Relaxed structures from a DFT study of an adlayer of Me-amd on Al/Ru-terminated RuAl(110)

They can include metastable forms and reference structures, such as a clean host or a free molecule. Learned potentials proposed many of the starting structures, and made any amorphous part.

A slab (Al32C12H27N6Ru32), relaxed in rev-vdW-DF2 with the first 32 atoms held:
109
Lattice="10.3674 0 0 -3.4558 9.7744 0 0 0 27.5" pbc="T T F"
Ru 0.864 1.222 6
Al 3.456 1.222 6
Ru 6.048 1.222 6
Al 8.639 1.222 6
Al 0 3.665 6
Ru 2.592 3.665 6
Al 5.184 3.665 6
Ru 7.776 3.665 6
Ru -0.864 6.109 6
Al 1.728 6.109 6
Ru 4.32 6.109 6
Al 6.912 6.109 6
Al -1.728 8.553 6
Ru 0.864 8.553 6
Al 3.456 8.553 6
Ru 6.048 8.553 6
Al 0 0 8.116
Ru 2.592 0 8.116
Al 5.184 0 8.116
Ru 7.776 0 8.116
Ru -0.864 2.444 8.116
Al 1.728 2.444 8.116
Ru 4.32 2.444 8.116
Al 6.912 2.444 8.116
Al -1.728 4.887 8.116
Ru 0.864 4.887 8.116
Al 3.456 4.887 8.116
Ru 6.048 4.887 8.116
Ru -2.592 7.331 8.116
Al 0 7.331 8.116
Ru 2.592 7.331 8.116
Al 5.184 7.331 8.116
Ru 0.863 1.219 10.211
Ru 6.05 1.222 10.233
Al -0.015 3.642 10.214
Ru 2.608 3.673 10.228
Ru 7.768 3.669 10.213
Ru -0.861 6.109 10.199
Al 1.74 6.124 10.196
Ru 4.317 6.095 10.232
Al 6.904 6.097 10.197
Al -1.719 8.568 10.202
Ru 0.861 8.554 10.202
Ru 6.044 8.567 10.184
Al 3.46 1.224 10.255
Al 8.638 1.234 10.265
Al 5.189 3.658 10.292
Al 3.451 8.549 10.25
Ru 0.817 4.939 12.237
Ru -2.584 7.317 12.233
Al 5.174 7.423 12.245
Al 1.681 2.473 12.253
Al 6.851 2.515 12.289
Al -1.712 4.848 12.285
Ru 2.572 7.231 12.344
Al -0.016 7.37 12.28
Al 1.769 9.687 12.267
Al -3.442 9.758 12.269
Ru 2.594 0.019 12.401
Ru 7.793 0.058 12.427
Al 3.519 4.776 12.387
Ru 6.09 4.993 12.427
Ru 4.271 2.319 12.47
Ru 9.467 2.396 12.46
N 3.26 5.733 14.138
H 1.273 4.994 14.24
N 5.579 5.718 14.382
N 2.587 0.215 14.475
N 7.735 0.395 14.496
N 4.107 1.988 14.545
N 9.405 2.025 14.523
H -1.972 8.228 14.561
H 7.645 5.687 14.745
H 3.112 8.459 14.713
H 0.917 2.88 14.821
H 5.727 3.271 14.831
C 2.031 5.485 14.9
C 4.385 5.936 14.905
C 3.275 1.133 15.165
C 8.481 1.287 15.159
C -1.682 9.043 15.239
C 6.72 5.902 15.29
H 1.556 6.406 15.281
C 3.31 9.386 15.265
H 5.799 0.143 15.357
C -0.032 2.778 15.361
C 4.943 2.799 15.43
H -0.399 3.803 15.569
H -2.617 9.507 15.617
H 2.197 4.779 15.737
H 6.783 6.935 15.673
H 4.366 3.602 15.922
H -1.131 8.599 16.089
H 5.413 2.195 16.225
H 6.653 5.214 16.154
H 0.182 2.278 16.321
C 4.248 6.363 16.346
H 3.671 9.126 16.272
C 8.271 1.506 16.648
H 3.238 6.714 16.576
H 4.952 7.176 16.575
C 3.114 1.216 16.671
H 7.244 1.274 16.944
H 8.463 2.553 16.915
H 2.141 0.83 16.991
H 3.193 2.253 17.02
H 4.487 5.531 17.031
H 3.892 0.634 17.196
H 8.942 0.878 17.26

A slab (Al32C12H27N6Ru32), relaxed in rev-vdW-DF2 with the first 32 atoms held:
109
Lattice="10.3674 0 0 -3.4558 9.7744 0 0 0 27.5" pbc="T T F"
Ru 0.864 1.222 6
Al 3.456 1.222 6
Ru 6.048 1.222 6
Al 8.639 1.222 6
Al 0 3.665 6
Ru 2.592 3.665 6
Al 5.184 3.665 6
Ru 7.776 3.665 6
Ru -0.864 6.109 6
Al 1.728 6.109 6
Ru 4.32 6.109 6
Al 6.912 6.109 6
Al -1.728 8.553 6
Ru 0.864 8.553 6
Al 3.456 8.553 6
Ru 6.048 8.553 6
Al 0 0 8.116
Ru 2.592 0 8.116
Al 5.184 0 8.116
Ru 7.776 0 8.116
Ru -0.864 2.444 8.116
Al 1.728 2.444 8.116
Ru 4.32 2.444 8.116
Al 6.912 2.444 8.116
Al -1.728 4.887 8.116
Ru 0.864 4.887 8.116
Al 3.456 4.887 8.116
Ru 6.048 4.887 8.116
Ru -2.592 7.331 8.116
Al 0 7.331 8.116
Ru 2.592 7.331 8.116
Al 5.184 7.331 8.116
Ru 0.865 1.225 10.212
Ru 6.044 1.222 10.233
Al -0.009 3.65 10.203
Ru 2.595 3.651 10.184
Ru 7.778 3.664 10.202
Ru -0.867 6.11 10.199
Al 1.735 6.121 10.198
Ru 4.322 6.123 10.231
Al 6.899 6.095 10.196
Ru 0.872 8.549 10.213
Ru 6.031 8.545 10.227
Al -1.712 8.577 10.214
Al 3.457 1.21 10.265
Al 8.635 1.219 10.255
Al 5.189 3.67 10.25
Al 3.45 8.56 10.292
Al 3.465 4.796 12.245
Ru 0.856 4.901 12.234
Ru -2.543 7.279 12.237
Al 1.713 2.461 12.27
Al 6.87 2.531 12.267
Al -1.712 4.848 12.28
Ru 6.068 4.988 12.345
Al -0.015 7.37 12.285
Al -3.409 9.745 12.252
Al 1.788 9.704 12.289
Ru 4.302 2.387 12.426
Ru 9.501 2.424 12.401
Ru 2.551 7.226 12.426
Al 5.121 7.444 12.385
Ru 2.629 0.048 12.462
Ru 7.824 0.125 12.47
N 5.381 6.489 14.136
H 7.363 7.241 14.236
N 3.063 6.499 14.382
N 2.684 0.428 14.524
N 7.983 0.458 14.545
N 4.358 2.055 14.495
N 9.5 2.234 14.475
H 0.233 3.998 14.56
H 5.532 3.761 14.711
H 0.997 6.529 14.746
H 2.912 8.945 14.828
H -2.657 9.36 14.822
C 4.258 6.285 14.904
C 6.61 6.744 14.897
C 3.608 1.166 15.159
C 8.811 1.317 15.165
C -0.058 3.184 15.239
C 5.328 2.836 15.264
H 7.09 5.826 15.277
C 1.922 6.31 15.288
H 6.292 2.301 15.359
C 3.693 9.42 15.429
C -1.707 9.456 15.362
H 0.875 2.723 15.623
H -1.345 8.429 15.569
H 1.859 5.274 15.665
H 6.44 7.45 15.734
H 4.272 8.619 15.922
H -0.614 3.631 16.086
H 6.674 0.248 16.223
H 1.991 6.993 16.157
H 1.538 0.183 16.322
H 4.966 3.1 16.271
C 4.396 5.859 16.345
C 3.816 0.951 16.649
H 3.692 5.048 16.577
H 5.406 5.507 16.573
C 8.966 1.241 16.672
H 4.845 1.174 16.945
H 0.159 9.682 16.92
H 8.883 0.206 17.027
H -0.43 1.628 16.995
H 4.161 6.692 17.03
H 8.186 1.828 17.191
H 3.151 1.588 17.258

A slab (Al32C12H27N6Ru32), relaxed in rev-vdW-DF2 with the first 32 atoms held:
109
Lattice="10.3674 0 0 -3.4558 9.7744 0 0 0 27.5" pbc="T T F"
Ru 0.864 1.222 6
Al 3.456 1.222 6
Ru 6.048 1.222 6
Al 8.639 1.222 6
Al 0 3.665 6
Ru 2.592 3.665 6
Al 5.184 3.665 6
Ru 7.776 3.665 6
Ru -0.864 6.109 6
Al 1.728 6.109 6
Ru 4.32 6.109 6
Al 6.912 6.109 6
Al -1.728 8.553 6
Ru 0.864 8.553 6
Al 3.456 8.553 6
Ru 6.048 8.553 6
Al 0 0 8.116
Ru 2.592 0 8.116
Al 5.184 0 8.116
Ru 7.776 0 8.116
Ru -0.864 2.444 8.116
Al 1.728 2.444 8.116
Ru 4.32 2.444 8.116
Al 6.912 2.444 8.116
Al -1.728 4.887 8.116
Ru 0.864 4.887 8.116
Al 3.456 4.887 8.116
Ru 6.048 4.887 8.116
Ru -2.592 7.331 8.116
Al 0 7.331 8.116
Ru 2.592 7.331 8.116
Al 5.184 7.331 8.116
Ru 0.864 1.225 10.211
Ru 6.044 1.223 10.233
Al -0.009 3.651 10.202
Ru 2.595 3.651 10.184
Al 5.188 3.67 10.25
Ru 7.778 3.664 10.203
Ru -0.867 6.11 10.198
Al 1.735 6.121 10.197
Ru 4.322 6.125 10.232
Al 6.899 6.095 10.196
Ru 0.871 8.55 10.213
Ru 6.03 8.545 10.229
Al -1.713 8.577 10.214
Al 3.456 1.21 10.265
Al 8.634 1.219 10.254
Al 3.45 8.561 10.292
Al 3.464 4.797 12.244
Ru 0.856 4.902 12.234
Ru -2.546 7.28 12.237
Al 1.712 2.461 12.269
Al 6.869 2.533 12.268
Al -1.713 4.85 12.28
Ru 6.067 4.989 12.344
Al -0.017 7.37 12.284
Al -3.41 9.747 12.253
Al 1.787 9.705 12.289
Ru 4.301 2.387 12.426
Ru 9.5 2.426 12.399
Ru 2.549 7.228 12.427
Al 5.12 7.444 12.389
Ru 2.628 0.048 12.461
Ru 7.823 0.127 12.471
N 5.375 6.492 14.143
H 7.366 7.22 14.242
N 3.056 6.514 14.387
N 2.685 0.425 14.524
N 7.979 0.469 14.546
N 4.351 2.059 14.496
N 9.503 2.239 14.474
H 0.246 3.997 14.555
H 5.512 3.775 14.709
H 0.99 6.557 14.75
H 2.9 8.964 14.829
H -2.648 9.339 14.819
C 4.25 6.296 14.911
C 6.606 6.736 14.904
C 3.604 1.169 15.16
C 8.809 1.326 15.165
C -0.053 3.187 15.236
C 5.312 2.85 15.266
H 7.075 5.813 15.288
C 1.914 6.336 15.294
H 6.28 2.323 15.368
C -1.702 9.446 15.361
C 3.682 9.438 15.43
H 0.877 2.723 15.625
H -1.332 8.424 15.574
H 1.844 5.302 15.675
H 6.443 7.445 15.739
H 4.256 8.636 15.929
H -0.608 3.64 16.079
H 6.664 0.272 16.22
H 1.985 7.022 16.159
H 1.535 0.175 16.319
H 4.943 3.117 16.268
C 4.384 5.876 16.354
H 3.675 5.069 16.588
H 5.392 5.52 16.586
C 3.808 0.96 16.651
C 8.962 1.252 16.672
H 0.16 9.689 16.925
H 8.877 0.218 17.029
H 4.833 1.194 16.95
H -0.434 1.638 16.996
H 4.151 6.713 17.034
H 8.182 1.841 17.188
H 3.134 1.592 17.256

A slab (Al32C16H36N8Ru32), relaxed in rev-vdW-DF2 with the first 32 atoms held:
124
Lattice="10.3674 0 0 -3.4558 9.7744 0 0 0 27.5" pbc="T T F"
Ru 0.864 1.222 6
Al 3.456 1.222 6
Ru 6.048 1.222 6
Al 8.639 1.222 6
Al 0 3.665 6
Ru 2.592 3.665 6
Al 5.184 3.665 6
Ru 7.776 3.665 6
Ru -0.864 6.109 6
Al 1.728 6.109 6
Ru 4.32 6.109 6
Al 6.912 6.109 6
Al -1.728 8.553 6
Ru 0.864 8.553 6
Al 3.456 8.553 6
Ru 6.048 8.553 6
Al 0 0 8.116
Ru 2.592 0 8.116
Al 5.184 0 8.116
Ru 7.776 0 8.116
Ru -0.864 2.444 8.116
Al 1.728 2.444 8.116
Ru 4.32 2.444 8.116
Al 6.912 2.444 8.116
Al -1.728 4.887 8.116
Ru 0.864 4.887 8.116
Al 3.456 4.887 8.116
Ru 6.048 4.887 8.116
Ru -2.592 7.331 8.116
Al 0 7.331 8.116
Ru 2.592 7.331 8.116
Al 5.184 7.331 8.116
Ru 0.879 1.221 10.201
Ru 6.043 1.216 10.199
Ru 2.591 3.675 10.2
Ru 7.776 3.655 10.2
Ru -0.868 6.103 10.199
Ru 4.335 6.109 10.201
Ru 0.864 8.543 10.2
Ru 6.047 8.562 10.2
Al 3.461 1.224 10.263
Al 8.645 1.224 10.263
Al 0 3.659 10.252
Al 5.183 3.659 10.252
Al 1.733 6.111 10.263
Al 6.917 6.112 10.263
Al -1.729 8.546 10.252
Al 3.455 8.547 10.252
Al 5.132 0.043 12.235
Al 10.311 0.035 12.239
Al 1.793 2.396 12.242
Al 6.979 2.399 12.237
Al 3.4 4.923 12.239
Al 8.588 4.93 12.235
Al 0.067 7.286 12.237
Al 5.249 7.284 12.242
Ru -0.781 2.49 12.441
Ru 4.347 2.531 12.444
Ru 0.796 4.833 12.433
Ru 6.03 4.8 12.429
Ru -2.564 7.418 12.444
Ru 2.675 7.377 12.441
Ru -0.881 9.687 12.429
Ru 4.252 9.72 12.433
N -0.257 2.533 14.498
N 4.25 3.016 14.506
N 6.161 4.343 14.477
N 0.356 4.779 14.488
N 3.199 7.421 14.498
N -2.662 7.903 14.506
N -0.751 9.23 14.477
N 3.812 9.666 14.487
H 9.662 0.501 14.69
H 2.485 1.918 14.709
H 2.75 5.389 14.69
H 5.941 6.805 14.709
H 4.409 0.637 14.765
H 7.805 1.892 14.77
H 7.864 5.524 14.766
H 0.893 6.78 14.77
H 8.124 3.784 14.949
H 6.088 1.543 15.01
H -0.824 6.429 15.012
H 1.212 8.671 14.951
C 7.104 1.162 15.185
C 0.089 3.65 15.159
C 5.194 3.713 15.158
C 7.423 4.604 15.16
C 0.193 6.049 15.186
C 3.544 8.537 15.159
C -1.718 8.6 15.158
C 0.511 9.492 15.161
C -0.244 1.299 15.282
C 3.09 2.613 15.3
C 3.211 6.186 15.282
C 6.546 7.499 15.3
H 0.788 1.006 15.522
H 4.244 5.894 15.521
H 2.475 3.488 15.554
H 5.93 8.375 15.554
H 9.557 1.377 16.226
H 3.363 2.098 16.238
H 2.646 6.264 16.226
H 6.819 6.985 16.238
H 7.26 1.114 16.275
H 7.343 4.7 16.256
H 0.351 6.001 16.276
H 0.43 9.59 16.257
C 0.18 3.609 16.675
C 5.141 3.787 16.674
C 3.635 8.498 16.675
C -1.772 8.675 16.674
H 0.66 2.682 17.009
H 4.109 3.924 17.019
H 4.114 7.57 17.009
H -2.804 8.811 17.019
H 5.521 2.861 17.139
H -0.821 3.647 17.141
H 0.771 4.439 17.075
H 5.724 4.627 17.065
H -1.39 7.749 17.14
H 2.634 8.537 17.141
H 4.227 9.327 17.075
H -1.189 9.515 17.065

A slab (Al32C16H36N8Ru32), relaxed in rev-vdW-DF2 with the first 32 atoms held:
124
Lattice="10.3674 0 0 -3.4558 9.7744 0 0 0 27.5" pbc="T T F"
Ru 0.864 1.222 6
Al 3.456 1.222 6
Ru 6.048 1.222 6
Al 8.639 1.222 6
Al 0 3.665 6
Ru 2.592 3.665 6
Al 5.184 3.665 6
Ru 7.776 3.665 6
Ru -0.864 6.109 6
Al 1.728 6.109 6
Ru 4.32 6.109 6
Al 6.912 6.109 6
Al -1.728 8.553 6
Ru 0.864 8.553 6
Al 3.456 8.553 6
Ru 6.048 8.553 6
Al 0 0 8.116
Ru 2.592 0 8.116
Al 5.184 0 8.116
Ru 7.776 0 8.116
Ru -0.864 2.444 8.116
Al 1.728 2.444 8.116
Ru 4.32 2.444 8.116
Al 6.912 2.444 8.116
Al -1.728 4.887 8.116
Ru 0.864 4.887 8.116
Al 3.456 4.887 8.116
Ru 6.048 4.887 8.116
Ru -2.592 7.331 8.116
Al 0 7.331 8.116
Ru 2.592 7.331 8.116
Al 5.184 7.331 8.116
Ru 0.874 1.224 10.203
Ru 6.038 1.218 10.198
Ru 2.592 3.675 10.198
Ru 7.776 3.655 10.203
Ru -0.873 6.106 10.198
Ru 4.329 6.112 10.203
Ru 0.865 8.543 10.203
Ru 6.048 8.563 10.198
Al 3.457 1.225 10.263
Al 8.637 1.22 10.262
Al 0.003 3.67 10.252
Al 5.181 3.661 10.252
Al 1.726 6.107 10.263
Al 6.913 6.112 10.263
Al -1.731 8.548 10.252
Al 3.459 8.557 10.252
Al 5.131 0.049 12.239
Al 10.304 0.034 12.239
Al 1.791 2.403 12.239
Al 6.971 2.397 12.239
Al 3.392 4.921 12.239
Al 8.586 4.936 12.239
Al 0.059 7.285 12.239
Al 5.247 7.29 12.239
Ru -0.787 2.495 12.424
Ru 4.342 2.529 12.448
Ru 0.791 4.838 12.448
Ru 6.025 4.797 12.424
Ru -2.57 7.416 12.448
Ru 2.669 7.382 12.424
Ru -0.886 9.684 12.424
Ru 4.247 9.725 12.448
N -0.295 2.529 14.47
N 4.25 2.99 14.513
N 6.157 4.322 14.47
N 0.325 4.77 14.513
N 3.161 7.416 14.47
N -2.661 7.878 14.513
N -0.754 9.21 14.47
N 3.781 9.658 14.513
H 9.532 0.52 14.749
H 4.414 0.614 14.75
H 2.502 1.877 14.708
H 7.704 1.902 14.708
H 2.621 5.408 14.749
H 7.871 5.501 14.749
H 0.792 6.789 14.708
H 5.959 6.764 14.708
H 0.878 0.887 15.001
H 8.096 3.763 15
H 4.335 5.774 15.001
H 1.185 8.65 14.999
C -0.141 1.258 15.167
C -0.024 3.649 15.158
C 5.191 3.693 15.158
C 7.406 4.601 15.167
C 3.315 6.146 15.167
C 3.433 8.537 15.158
C -1.721 8.58 15.158
C 0.495 9.488 15.167
C 7.214 1.12 15.294
C 3.077 2.599 15.294
C 0.302 6.007 15.294
C 6.532 7.487 15.294
H 6.178 1.437 15.497
H 2.433 3.47 15.498
H -0.733 6.324 15.498
H 5.888 8.358 15.497
H 7.753 1.042 16.254
H -0.303 1.311 16.256
H 3.33 2.117 16.254
H 7.303 4.735 16.256
H 0.842 5.929 16.254
H 3.154 6.199 16.256
H 6.786 7.005 16.254
H 0.391 9.62 16.256
C -0.17 3.667 16.67
C 5.125 3.824 16.67
C 3.286 8.555 16.67
C -1.787 8.713 16.67
H -0.858 2.889 17.018
H 4.085 3.888 17.009
H -0.576 4.627 17.009
H 5.631 4.732 17.019
H 2.599 7.776 17.018
H -2.827 8.779 17.008
H 2.879 9.514 17.009
H -1.281 9.62 17.018
H 5.585 2.96 17.181
H 0.798 3.52 17.181
H -1.328 7.849 17.182
H 4.254 8.409 17.181

A slab (Al32C20H45N10Ru32), relaxed in rev-vdW-DF2 with the first 32 atoms held:
139
Lattice="10.3674 0 0 -3.4558 9.7744 0 0 0 27.5" pbc="T T F"
Ru 0.864 1.222 6
Al 3.456 1.222 6
Ru 6.048 1.222 6
Al 8.639 1.222 6
Al 0 3.665 6
Ru 2.592 3.665 6
Al 5.184 3.665 6
Ru 7.776 3.665 6
Ru -0.864 6.109 6
Al 1.728 6.109 6
Ru 4.32 6.109 6
Al 6.912 6.109 6
Al -1.728 8.553 6
Ru 0.864 8.553 6
Al 3.456 8.553 6
Ru 6.048 8.553 6
Al 0 0 8.116
Ru 2.592 0 8.116
Al 5.184 0 8.116
Ru 7.776 0 8.116
Ru -0.864 2.444 8.116
Al 1.728 2.444 8.116
Ru 4.32 2.444 8.116
Al 6.912 2.444 8.116
Al -1.728 4.887 8.116
Ru 0.864 4.887 8.116
Al 3.456 4.887 8.116
Ru 6.048 4.887 8.116
Ru -2.592 7.331 8.116
Al 0 7.331 8.116
Ru 2.592 7.331 8.116
Al 5.184 7.331 8.116
Ru 0.86 1.223 10.199
Al 3.461 1.246 10.231
Al 8.612 1.212 10.195
Al 5.154 3.631 10.21
Ru 7.729 3.637 10.224
Al -0.006 3.695 10.193
Ru 2.57 3.662 10.166
Ru -0.843 6.146 10.202
Al 1.725 6.118 10.227
Ru 4.353 6.104 10.221
Al 6.928 6.112 10.227
Al -1.736 8.54 10.207
Ru 6.062 8.531 10.193
Al 3.478 8.564 10.176
Ru 6.022 1.192 10.332
Ru 0.883 8.586 10.382
Ru -0.826 2.445 12.232
Al -1.724 4.89 12.167
Al 3.37 4.893 12.162
Al 6.85 9.742 12.21
Ru 2.509 0.02 12.336
Ru 7.715 0.017 12.347
Al 1.737 2.49 12.254
Ru 6.049 4.81 12.27
Al 5.287 7.309 12.3
Ru 2.708 7.436 12.262
Ru 4.288 2.546 12.429
Ru 0.836 4.896 12.36
Ru -2.522 7.304 12.417
Al 0.065 7.343 12.441
Al 6.909 2.387 12.503
Al 5.032 0.051 12.903
N 4.328 7.205 14.1
H 5.396 5.401 14.245
N 0.237 6.359 14.198
N 6.757 3.27 14.293
H 8.833 3.629 14.293
N 2.281 0.045 14.401
H 2.268 6.689 14.397
N -2.002 6.893 14.416
N 4.702 9.452 14.398
N 4.494 2.83 14.523
H 3.629 5.23 14.475
H -3.243 9.553 14.49
H 9.089 1.503 14.637
H 0.758 1.446 14.654
C 4.486 5.879 14.686
H 2.445 2.518 14.807
H 6.532 7.737 14.785
N 1.074 9.58 14.834
C 0.998 0.403 14.944
C 7.96 3.738 14.972
C 1.448 6.312 15.016
C -0.894 6.448 14.963
C 4.518 8.268 14.952
C 5.644 3.159 15.08
H 7.866 4.792 15.223
C 8.539 0.787 15.261
C 7.266 7.144 15.324
C -0.198 9.6 15.265
C 3.316 2.814 15.392
H 1.676 5.287 15.352
H 6.432 0.202 15.453
H 7.657 1.321 15.639
H 6.773 6.212 15.643
H 3.11 3.813 15.815
H 4.635 5.885 15.773
H 8.207 3.185 15.89
H 1.38 6.968 15.897
C 2.033 9.723 15.906
H 0.892 0.325 16.04
H 9.159 0.488 16.123
H 3.421 2.119 16.235
H 7.552 7.684 16.241
C -0.826 6.029 16.416
C 4.547 8.076 16.45
H -0.275 5.079 16.497
H 2.165 8.805 16.497
H 5.216 0.752 16.611
C 5.784 3.442 16.559
H 6.227 4.435 16.731
C -0.496 9.393 16.739
H 3.79 7.343 16.763
H 5.526 7.751 16.847
H -1.817 5.901 16.86
H -1.437 8.863 16.922
H 6.466 2.717 17.033
H -0.303 6.765 17.039
H 4.338 9.016 16.971
H 4.831 3.402 17.093
H 0.307 8.831 17.227
H 2.86 0.569 17.29
H -0.31 2.467 17.553
N -0.077 0.454 18.014
C -0.425 1.791 18.421
N 7.159 8.013 18.461
H 8.89 1.903 18.77
H 7.394 5.981 18.874
C 6.813 9.229 18.895
H 0.215 2.204 19.229
C 7.102 6.912 19.39
H 6.091 6.734 19.818
H 7.787 7.019 20.259
C 6.398 9.429 20.346
H 9.623 0.697 20.587
H 5.509 8.821 20.578
H -3.175 9.087 21.028

A slab (Al32C20H45N10Ru32), relaxed in rev-vdW-DF2 with the first 32 atoms held:
139
Lattice="10.3674 0 0 -3.4558 9.7744 0 0 0 27.5" pbc="T T F"
Ru 0.864 1.222 6
Al 3.456 1.222 6
Ru 6.048 1.222 6
Al 8.639 1.222 6
Al 0 3.665 6
Ru 2.592 3.665 6
Al 5.184 3.665 6
Ru 7.776 3.665 6
Ru -0.864 6.109 6
Al 1.728 6.109 6
Ru 4.32 6.109 6
Al 6.912 6.109 6
Al -1.728 8.553 6
Ru 0.864 8.553 6
Al 3.456 8.553 6
Ru 6.048 8.553 6
Al 0 0 8.116
Ru 2.592 0 8.116
Al 5.184 0 8.116
Ru 7.776 0 8.116
Ru -0.864 2.444 8.116
Al 1.728 2.444 8.116
Ru 4.32 2.444 8.116
Al 6.912 2.444 8.116
Al -1.728 4.887 8.116
Ru 0.864 4.887 8.116
Al 3.456 4.887 8.116
Ru 6.048 4.887 8.116
Ru -2.592 7.331 8.116
Al 0 7.331 8.116
Ru 2.592 7.331 8.116
Al 5.184 7.331 8.116
Al 8.643 1.18 10.144
Ru 0.856 1.208 10.179
Al 3.466 1.227 10.175
Al 0.039 3.675 10.16
Ru 2.607 3.673 10.212
Al 5.207 3.663 10.217
Ru -0.858 6.103 10.192
Al -1.751 8.521 10.186
Al 3.427 8.51 10.216
Ru 0.862 8.59 10.244
Ru 6.051 8.551 10.195
Ru 7.796 3.644 10.321
Al 1.741 6.123 10.274
Ru 4.335 6.091 10.264
Al 6.932 6.125 10.258
Ru 6.079 1.234 10.371
Al 10.263 0.11 12.239
Al 1.64 2.421 12.203
Ru 9.233 2.56 12.179
Al 0.049 7.273 12.202
Al 5.342 7.303 12.222
Ru -0.944 9.757 12.221
Ru 4.297 2.461 12.305
Al 3.45 4.914 12.342
Al -1.776 5.091 12.321
Ru 4.287 9.737 12.306
Ru 6.094 4.713 12.41
Ru 0.8 4.802 12.362
Ru 2.566 7.356 12.447
Al 1.648 9.761 12.497
Ru -2.467 7.605 12.656
Al 6.714 2.26 13.159
N 3.109 6.006 14.077
H 8.99 2.167 14.195
H 5.133 6.417 14.168
N 4.061 2.816 14.324
N 2.002 9.022 14.346
N 1.289 4.64 14.393
N 4.225 9.609 14.38
H 3.194 0.942 14.495
N 5.686 4.454 14.491
H -0.063 8.716 14.498
H 9.714 0.34 14.6
H 2.06 2.24 14.637
H -0.171 6.525 14.564
H -1.56 5.475 14.683
C 4.22 6.666 14.718
N -2.003 7.548 14.747
H 4.099 7.726 14.674
C 3.077 1.94 14.918
H 0.254 2.937 14.872
H 8.622 3.734 14.94
C 2.163 5.479 14.911
H 6.935 6.067 14.906
C 8.497 2.657 15.094
C 4.723 3.708 15.062
C -1.148 6.421 15.059
C 3.146 9.23 15.054
C 5.47 9.56 15.111
N 7.135 2.255 15.163
H 5.835 8.519 15.175
C 0.818 8.762 15.154
C 0.626 3.82 15.384
C 6.5 5.214 15.426
H 0.882 7.816 15.698
H 4.376 6.362 15.752
N -2.227 9.641 15.807
H 9.105 2.332 15.947
H -0.194 4.341 15.894
H 7.295 4.591 15.85
C -2.21 8.345 15.865
H 0.671 9.582 15.867
H 3.146 1.852 16.007
H 8.84 0.187 16.13
H -0.959 6.299 16.139
H 1.324 3.485 16.162
H 5.946 5.612 16.286
C 6.651 2.049 16.413
C 2.029 5.819 16.379
C 4.423 3.935 16.526
C 3.281 8.886 16.527
N 5.495 1.458 16.597
H 0.994 6.137 16.573
H 4.133 4.972 16.7
H 2.692 6.615 16.702
H 3.951 8.025 16.66
H 0.932 1.663 16.835
H 3.619 3.298 16.895
C 0.987 0.587 17.042
H 2.188 4.955 17.032
H 2.319 8.67 16.992
H 7.798 6.569 17.145
H 3.747 9.691 17.093
H 5.298 3.772 17.157
C -2.461 7.655 17.209
H 8.086 3.404 17.412
H 0.044 0.309 17.557
C 7.481 2.512 17.617
H 6.971 8.055 17.633
H 1.796 0.44 17.785
H 4.097 0.634 17.9
C 5.029 1.225 17.94
H -1.667 7.884 17.939
H 8.172 1.725 17.969
H 4.786 2.151 18.504
H 6.82 2.747 18.462
H 5.736 0.657 18.581
